Q: What does HSE give for Cl<sub>Te</sub> in 2H-tungsten telluride (site fraction 1/16) (remark: doubtful: it includes the strain energy of another functional's geometry)?
A: The energy of substitution is 0.35 eV.

Task: estimate the GFN1-xTB (tight binding) result for ordered NbWS<sub>3.5</sub>Te<sub>0.5</sub> (Cm).
Answer: density of electronic states g(E) within roughly 0.4 eV on either side of the Fermi level 0.784 states/eV per atom

Task: estimate the HSE result for Mo<sub>Ti</sub><sup>0</sup> in Ti<sub>2</sub>MoRu (P4/mmm) (32 atoms per supercell).
Answer: density of electronic states g(E) within roughly 0.4 eV on either side of the Fermi level 0.639 states/eV per atom

Task: estimate the HLE17 result for CsAuS<sub>2</sub> (P4/mbm).
Answer: average electron effective mass 0.83 m_0

Q: What does PBEsol+DMFT give for the (11-20) surface of PtNi3Al6 (P3m1) (6.1 Å film)?
A: The largest lasting magnetic moment of any d shell in the paramagnetic regime is 0.050 Bohr magnetons, the instantaneous d-shell moment (maximum over sites) is 0.954 Bohr magnetons and the quasiparticle mass enhancement factor m*/m<sub>b</sub> is 1.077.

Task: estimate the HSE result for the (110) Ti<sub>3</sub>MoRu<sub>2</sub> surface (P4/mmm) (8.7 Å thick).
Answer: WF 4.46 eV

Q: What does r²SCAN give for Ni<sub>Co</sub> in HfCoSi (P4/nmm) (site fraction 1/8)?
A: The unit-cell parameter a is 3.701 angstrom, the lattice constant c is 6.337 angstrom, the mean distance between the dopant and its 4 nearest neighbours is 2.331 angstrom and the volume change per atom is 0.013 %.

Task: estimate the WC result for YAgTeS (Cmm2).
Answer: computed band gap 0.39 eV

Q: What does r2SCAN+SOC give for Pb<sub>In</sub> in Au<sub>4</sub>InBi (Cmcm) (12.5% Pb doping) (remark: doubtful)?
A: The density of electronic states g(E) within roughly 0.4 eV on either side of the Fermi level is 0.351 states/eV per atom.

Q: What does r²SCAN give for V<sub>Zn</sub><sup>0</sup> in W<sub>2</sub>Rh<sub>3</sub>Zn (P4/mmm) (24 atoms per supercell)?
A: The mean outward displacement of first-shell atoms from the defect site is -0.017 angstrom and the maximum atomic displacement in the host lattice is 0.055 angstrom.

Task: estimate the rVV10 result for Sn<sub>7</sub>ZnO<sub>8</sub> (Amm2).
Answer: computed largest energy gap near the Fermi level 0.942 eV and computed E<sub>gap</sub> (HOMO-LUMO) 0.942 eV

Q: What does HSE give for BaPtGa (P4/nmm)?
A: The density of electronic states g(E) within roughly 0.2 eV on either side of the Fermi level is 0.446 states/eV per atom.

Task: estimate the GGA-PBEsol result for the (110) TaCuZn<sub>2</sub> surface (P4/mmm) (7.9 Å thick).
Answer: WF 4.42 eV

Task: estimate the HSE result for V<sub>Se</sub><sup>0</sup> in Ba<sub>4</sub>BiSe<sub>2</sub> (I4<sub>1</sub>/amd) (supercell size: 28 atoms, reference: pure elements) (remark: doubtful: it includes the strain energy of another functional's geometry).
Answer: formation energy 4.74 eV

Task: estimate the HSE result for F<sub>O</sub> (site 2 of 3) in Sn<sub>5</sub>O<sub>6</sub> (P2<sub>1</sub>/c) (site fraction 1/24) (remark: doubtful: it includes the strain energy of another functional's geometry).
Answer: energy of substitution 0.38 eV

Q: What does r²SCAN give for the (001) YTiF<sub>6</sub> surface (Fm-3m) (12.4 Å thick) (remark: doubtful: the run may have ended in a false, metastable or unconverged electronic or spin state)?
A: The computed band gap is 0.00 eV.